hexagonal Sc₂PBi in P6₃/mmc, no. 194, (11-20)-plane biaxial strain: +0.5%; HISS; mean atomic volume 23 Å^3/atom
cubic Mo₃Ir in Pm-3n, no. 223; BEEF-vdW; calculated energy band gap 0.0 eV; vs lab value: band gap = 0 eV (a metal, no gap)
wurtzite MgTe, ε_[11-20] = -3%, uniaxial; DFT (LDA); static dielectric constant ε0 8; vs lab value: unstrained MgTe (β, wurtzite, P63mc): static permittivity = 6.1
Be2CdHgSe4 in I-4; DFT (LDA); calculated energy band gap 1.2 eV